Calculated properties

cubic ZrN (Fm$\bar{3}$m), constant hydrostatic P = 4 GPa, tension ∥ [100], other σ$_{ij}$ relaxed, σ and ε referenced to the state under P alone; RPBE (remark: not checked against measurements; in r2SCAN an instability sets in before the peak); ideal tensile strength (ITS, first local maximum in true stress): 28.5 GPa; engineering tensile strain at peak stress: 12.5 %
amorphous In-Zn oxide (In:Zn = 1:2), Zn atom (bonded to 4 O; 2.72 Å from the defect) at an O vacancy holding one H (charge +1; as H on metal; the missing O was bonded to 3 Zn; nearest metals Zn at 1.7 Å, Zn at 1.8 Å, Zn at 2.7 Å, Zn at 2.9 Å and Zn at 3.2 Å); r²SCAN (remark: not checked against measurements; a learned potential made the glass; without the cell's charged background, about 0.2 eV higher per unit of positive charge; with the core hole its sign may differ); Zn 1s binding energy shift without final-state effects, relative to the Zn average in the defect-free film: 0.29 eV; initial-state contribution to the Zn 1s binding energy shift, referenced to the same atom with no defect present: 0.20 eV
θ-Al$_2$O$_3$, vacancy–silicon complex (V$_{O}$–Si$_{Al}$), charge 0, spin 1/2, on the Al site with 4 O at a mean 1.77 Å and the O site with 3 Al at a mean 1.79 Å, about C1 symmetry, nucleus: O with 3 Al at 1.76 to 1.86 Å, 3.36 Å from the atom with the most spin; r²SCAN on HSE06 geometries; C$_Q$(¹⁷O): 4.09 MHz; atomic spin population (Voronoi partitioning): 0.022 electrons
gaseous LuBr, name: lutetium monobromide; binary-encounter-Bethe (BEB) theory on G0W0 levels//ωB97X-D3(BJ) (remark: not checked against measurements); electron-impact total ionization cross section (TICS) at 8 eV: 0.369 Å²; electron-impact total ionization cross section (TICS) at 10 eV: 1.13 Å²; electron-impact total ionization cross section (TICS) at 12 eV: 2.18 Å²; electron-impact total ionization cross section (TICS) at 15 eV: 4.03 Å²; electron-impact total ionization cross section (TICS) at 20 eV: 6.22 Å²; electron-impact total ionization cross section (TICS) at 30 eV: 8.58 Å²